First-principles data

Crystal & Symmetry & System & Method & Remark & Result \\
\hline
monoclinic HfO₂ & P2₁/c, no. 14 & Feᵢ center, in the growth that favours it most, with chemical potentials relative to the elements of 0 eV for Fe & r2SCAN with HSE06 band edges & a lower state may be missing; an unsure finite-size correction; not checked against measurements & E_f(q = +4, E_F = E_VBM) -5.77 eV \\
ZrSiO4 & I41/amd & P on Si's site, in the growth that favours it most, with chemical potentials relative to the elements of 0 eV for P and -2.24 eV for Si & r2SCAN with HSE06 band edges & not checked against measurements & E_f(q = +1, E_F = E_VBM) -3.96 eV; E_f(q = -1, E_F = E_VBM) 7.31 eV; midgap formation energy -0.73 eV \\
Al₃YN₄ & Cm, no. 8 & Bᵢ center, an ordered alloy, with the pure elements as reservoirs & HSE06 hybrid DFT & a lower state may be missing; not checked against measurements & E_f(q = +1, E_F = E_VBM) -0.73 eV; E_f(q = 0, E_F = E_VBM) 2.40 eV; E_f(q = -1, E_F = E_VBM) 5.58 eV; E_f(q = -2, E_F = E_VBM) 9.26 eV \\
HfZrO4 & Cmmm & La on Hf's site, in the growth that favours it most, with chemical potentials relative to the elements of -8.08 eV for La and -9.21 eV for Hf & r2SCAN with HSE06 band edges + a polaron self-interaction correction & the host itself is unstable; the chemical potentials are unsure; not checked against measurements & E_f(q = 0, E_F = E_VBM) 2.99 eV \\
GaInZnO₄ & R3m, no. 160 & Se_O center, on the 3a site with 1 Ga + 3 Zn neighbours at a mean 1.98 Å, in the growth that favours it most, with chemical potentials relative to the elements of 0 eV for Se and -1.58 eV for O & r2SCAN with HSE06 band edges & an unsure finite-size correction; a lower state may be missing; not checked against measurements & E_f(q = +6, E_F = E_VBM) -3.77 eV \\
cubic Y2O3 & Ia-3 & La on Y's site, on the 8a site with 6 O neighbours at a mean 2.28 Å, in the growth that favours it most, with chemical potentials relative to the elements of -7.53 eV for La and -8.04 eV for Y & r2SCAN with HSE06 band edges & not checked against measurements & E_f(q = 0, E_F = E_VBM) 0.29 eV; E_f(q = -1, E_F = E_VBM) 5.58 eV; E_f(q = -2, E_F = E_VBM) 11.43 eV; midgap formation energy 0.29 eV \\
ordered In₀.₇₅Al₀.₂₅As & P4̄3m, no. 215 & Mo_Al center, an ordered alloy, in the growth that favours it most, with chemical potentials relative to the elements of -0.35 eV for Mo and -0.92 eV for Al & r2SCAN+rVV10 with HSE06 band edges & not converged with the cell's size; not checked against measurements & E_f(q = +2, E_F = E_VBM) 1.66 eV \\
tungstenite (WS₂) & P6₃/mmc, no. 194 & Fe_W center, in the growth that favours it most, with chemical potentials relative to the elements of -0.44 eV for Fe and -1.48 eV for W & r2SCAN+rVV10 with HSE06 band edges & not checked against measurements & E_f(q = +1, E_F = E_VBM) 2.21 eV; E_f(q = 0, E_F = E_VBM) 2.31 eV; E_f(q = -1, E_F = E_VBM) 3.00 eV; E_f(q = -2, E_F = E_VBM) 4.36 eV; E_f(q = -3, E_F = E_VBM) 5.90 eV; midgap formation energy 2.21 eV \\
rhombohedral AlF₃ & - & Cu_Al center, in the growth that favours it most, with chemical potentials relative to the elements of -3.33 eV for Cu and -12.17 eV for Al & r2SCAN with HSE06 band edges & an unsure finite-size correction; not checked against measurements & E_f(q = -2, E_F = E_VBM) 14.28 eV \\
zinc-blende AlAs & - & Pd_Al center, in the growth that favours it most, with chemical potentials relative to the elements of -0.75 eV for Pd and -1.11 eV for Al & r2SCAN with HSE06 band edges & not checked against measurements & E_f(q = +1, E_F = E_VBM) 1.82 eV; E_f(q = 0, E_F = E_VBM) 2.43 eV; E_f(q = -1, E_F = E_VBM) 3.38 eV; E_f(q = -2, E_F = E_VBM) 5.20 eV; midgap formation energy 2.33 eV \\
cubic GaSb & - & F_Sb center, in the growth that favours it most, with chemical potentials relative to the elements of -3.93 eV for F and -0.42 eV for Sb & r2SCAN+rVV10 with HSE06 band edges & an unsure finite-size correction; the defect may not keep this charge in a larger cell; not checked against measurements & E_f(q = +1, E_F = E_VBM) 2.85 eV; E_f(q = -3, E_F = E_VBM) 4.78 eV \\
ordered Sc₀.₁₂₅Al₀.₈₇₅N & Cm, no. 8 & Wᵢ center, an ordered alloy, with the pure elements as reservoirs & HSE06 hybrid DFT & a lower state may be missing; an unsure finite-size correction; a hybrid suits this metal reservoir poorly; not checked against measurements & E_f(q = +6, E_F = E_VBM) -2.39 eV \\
ordered In₀.₁₂₅Al₀.₈₇₅N & Cm, no. 8 & Fe_Al center, an ordered alloy, on the 2a site with 4 N neighbours at a mean 1.91 Å, with chemical potentials relative to the elements of -0.05 eV for Fe and -3.06 eV for Al & r2SCAN with HSE06 band edges & not checked against measurements & E_f(q = +2, E_F = E_VBM) -0.52 eV; E_f(q = +1, E_F = E_VBM) -0.42 eV; E_f(q = 0, E_F = E_VBM) 0.42 eV; E_f(q = -1, E_F = E_VBM) 3.75 eV; E_f(q = -2, E_F = E_VBM) 9.00 eV; midgap formation energy 0.42 eV \\
ferroelectric TaLiO₃ & - & W_Li center, in the growth that favours it most, with chemical potentials relative to the elements of 0 eV for W and -2.28 eV for Li & r2SCAN with HSE06 band edges & not checked against measurements & E_f(q = +4, E_F = E_VBM) -12.70 eV; E_f(q = +3, E_F = E_VBM) -9.22 eV; E_f(q = +2, E_F = E_VBM) -5.53 eV; E_f(q = +1, E_F = E_VBM) -1.35 eV; E_f(q = 0, E_F = E_VBM) 3.03 eV; E_f(q = -1, E_F = E_VBM) 7.39 eV \\
2H-MoS₂ & - & Bi_S center, in the growth that favours it most, with chemical potentials relative to the elements of 0 eV for Bi and -1.49 eV for S & r2SCAN+rVV10 with HSE06 band edges & not converged with the cell's size; the defect may not keep this charge in a larger cell; not checked against measurements & E_f(q = +1, E_F = E_VBM) 1.51 eV \\
sapphire (Al₂O₃) & - & Rh_Al center, in the growth that favours it most, with chemical potentials relative to the elements of 0 eV for Rh and -5.93 eV for Al & r2SCAN with HSE06 band edges & a lower state may be missing; the defect may not keep this charge in a larger cell; an unsure finite-size correction; not checked against measurements & E_f(q = +4, E_F = E_VBM) -1.43 eV \\
α-Ga2O3 & R-3c & interstitial B, in the growth that favours it most, with chemical potentials relative to the elements of -1.53 eV for B & r2SCAN with HSE06 band edges & a lower state may be missing; not checked against measurements & E_f(q = +3, E_F = E_VBM) -7.68 eV; E_f(q = +1, E_F = E_VBM) 1.04 eV; midgap formation energy -0.72 eV \\
β-Si₃N₄ & - & O_N center, on the 2c site with 3 Si neighbours at a mean 1.73 Å, in the growth that favours it most, with chemical potentials relative to the elements of -4.66 eV for O and -2.23 eV for N & r2SCAN with HSE06 band edges & not checked against measurements & E_f(q = +1, E_F = E_VBM) -1.46 eV; E_f(q = 0, E_F = E_VBM) 2.67 eV; E_f(q = -1, E_F = E_VBM) 6.54 eV; midgap formation energy 1.43 eV \\
Si₂ON₂ & Cmc2₁, no. 36 & Mnᵢ center, in the growth that favours it most, with chemical potentials relative to the elements of -0.2 eV for Mn & r2SCAN with HSE06 band edges & a lower state may be missing; not checked against measurements & E_f(q = +1, E_F = E_VBM) -0.21 eV; E_f(q = 0, E_F = E_VBM) 4.76 eV; E_f(q = -1, E_F = E_VBM) 9.18 eV; E_f(q = -2, E_F = E_VBM) 15.19 eV \\
cubic Sc2O3 & Ia-3 & interstitial Li, in the growth that favours it most, with chemical potentials relative to the elements of -0.13 eV for Li & r2SCAN with HSE06 band edges & a lower state may be missing; not checked against measurements & E_f(q = +1, E_F = E_VBM) -3.45 eV; midgap formation energy -0.60 eV \\
CuAu-ordered GaAlAs2 & P-4m2 & interstitial Mg, an ordered alloy, with the pure elements as reservoirs & HSE06 hybrid DFT & a lower state may be missing; the guest may have taken a host atom's site; not checked against measurements & E_f(q = 0, E_F = E_VBM) 1.85 eV \\
tetragonal BaTiO3 & P4mm & interstitial Zn, in the growth that favours it most, with chemical potentials relative to the elements of 0 eV for Zn & r2SCAN with HSE06 band edges & the perfect host is probably unstable at 0 K; a lower state may be missing; not checked against measurements & E_f(q = +2, E_F = E_VBM) -1.86 eV; midgap formation energy 1.44 eV \\
ordered Ga₀.₁₂₅Al₀.₈₇₅N & Cm, no. 8 & P_N center, an ordered alloy, on the 2a site with 3 Al + 1 Ga neighbours at a mean 1.91 Å, in the growth that favours it most, with chemical potentials relative to the elements of -0.78 eV for P and -1.03 eV for N & r2SCAN with HSE06 band edges & not checked against measurements & E_f(q = +2, E_F = E_VBM) 2.65 eV; E_f(q = 0, E_F = E_VBM) 3.98 eV; E_f(q = -1, E_F = E_VBM) 9.52 eV; midgap formation energy 3.98 eV \\
1T-HfS2 & P-3m1 & interstitial Ta, with chemical potentials relative to the elements of 0 eV for Ta & r2SCAN+rVV10 with HSE06 band edges & a lower state may be missing; not converged with the cell's size; not checked against measurements & E_f(q = +4, E_F = E_VBM) -3.98 eV \\